{"formula": "TlLuS₂", "sg": "R3̄m, no. 166", "xc": "r²SCAN+rVV10", "net moment [μB/atom]": 0.00}
{"formula": "Na2Mg6O7", "sg": "R-3m", "xc": "r2SCAN meta-GGA", "net moment [μB/atom]": 0.00}
{"formula": "TaNbC₂", "sg": "R3̄m, no. 166", "xc": "DFT (PBE)", "net moment [μB/atom]": 0.00}
{"formula": "RbAg₂VS₄", "sg": "P2, no. 3", "xc": "r²SCAN+rVV10", "net moment [μB/atom]": 0.00}
{"formula": "Na₂PtH₆", "sg": "P3̄1m, no. 162", "xc": "r2SCAN meta-GGA", "net moment [μB/atom]": 0.00}
{"formula": "Mo₂Mn₂FeB₂", "sg": "Pmmn, no. 59", "xc": "r2SCAN meta-GGA", "net moment [μB/atom]": 0.00}
{"formula": "NiCl₂", "sg": "R3̄m, no. 166", "xc": "DFT (PBE)", "net moment [μB/atom]": 0.00}
{"formula": "CuNiF₄", "sg": "P4̄2₁m, no. 113", "xc": "r2SCAN meta-GGA", "net moment [μB/atom]": 0.00}
{"formula": "Cs₃AgCoO₄", "sg": "C2/m, no. 12", "xc": "r2SCAN meta-GGA", "net moment [μB/atom]": 0.00}
{"formula": "Cu₂TiTe₃", "sg": "C2/m, no. 12", "xc": "DFT (PBE)", "net moment [μB/atom]": 0.00}
{"formula": "ZrBeC", "sg": "P6̄m2, no. 187", "xc": "r2SCAN meta-GGA", "net moment [μB/atom]": 0.00}
{"formula": "YPt₂Al", "sg": "Fm3̄m, no. 225", "xc": "DFT (PBE)", "net moment [μB/atom]": 0.00}
{"formula": "1T-MnSe₂", "sg": "P3̄m1, no. 164", "xc": "r²SCAN+rVV10", "net moment [μB/atom]": 1.01, "experiment": "MnSe2 (P-3m1): saturation moment per atom 1.3 μB (monolayer, film, approximate, MBE-grown on GaSe-seeded GaAs)"}
{"formula": "BS", "sg": "R3̄m, no. 166", "xc": "DFT (PBE)", "net moment [μB/atom]": 0.00}
{"formula": "NaMg₂PBr₂", "sg": "R3̄m, no. 166", "xc": "r²SCAN+rVV10", "net moment [μB/atom]": 0.00}
{"formula": "Co₂NiZn", "sg": "Pmma, no. 51", "xc": "r2SCAN meta-GGA", "remark": "the magnetic order is undecided", "net moment [μB/atom]": 0.95}
{"formula": "α-BaZn₂As₂", "sg": "Pnma, no. 62", "xc": "r²SCAN+rVV10", "net moment [μB/atom]": 0.00}
{"formula": "Na₂CdSe₂", "sg": "P2₁/m, no. 11", "xc": "r²SCAN+rVV10", "net moment [μB/atom]": 0.00}
{"formula": "ScPt₂", "sg": "I4/mmm, no. 139", "xc": "r2SCAN meta-GGA", "net moment [μB/atom]": 0.00}
{"formula": "Na₂FeO₄", "sg": "Cmcm, no. 63", "xc": "r²SCANh", "net moment [μB/atom]": 0.00}
{"formula": "AgGeBr₃", "sg": "R3c, no. 161", "xc": "vdW-DF-cx", "net moment [μB/atom]": 0.00}
{"formula": "LiLu₂CuTe₄", "sg": "P3m1, no. 156", "xc": "r2SCAN meta-GGA", "net moment [μB/atom]": 0.00}
{"formula": "Fe₆GeSi", "sg": "P4/mmm, no. 123", "xc": "r2SCAN meta-GGA", "net moment [μB/atom]": 1.77}
{"formula": "MnFe3VO8", "sg": "Cm", "xc": "r2SCAN meta-GGA", "net moment [μB/atom]": 0.00}
{"formula": "Gd3CNF2", "sg": "P-3m1", "xc": "r²SCAN+rVV10", "net moment [μB/atom]": 3.00}
{"formula": "AgGaI4", "sg": "I-4", "xc": "r2SCAN meta-GGA", "net moment [μB/atom]": 0.00}
{"formula": "CsZnGaS₃", "sg": "C222₁, no. 20", "xc": "r2SCAN meta-GGA", "net moment [μB/atom]": 0.00}
{"formula": "SbClF2", "sg": "Ama2", "xc": "r²SCAN+rVV10", "net moment [μB/atom]": 0.00}
{"formula": "K₃(B₁₂H₁₂)Cl", "sg": "R3̄m, no. 166", "xc": "r2SCAN meta-GGA", "net moment [μB/atom]": 0.00}
{"formula": "Sm₄MgCu", "sg": "F4̄3m, no. 216", "xc": "r2SCAN meta-GGA", "remark": "4f moments left out", "net moment [μB/atom]": 0.00}
{"formula": "Sr₄BiNTe", "sg": "I4mm, no. 107", "xc": "r²SCAN+rVV10", "net moment [μB/atom]": 0.00}
{"formula": "Ra2BiScO6", "sg": "Fm-3m", "xc": "r2SCAN meta-GGA", "net moment [μB/atom]": 0.00}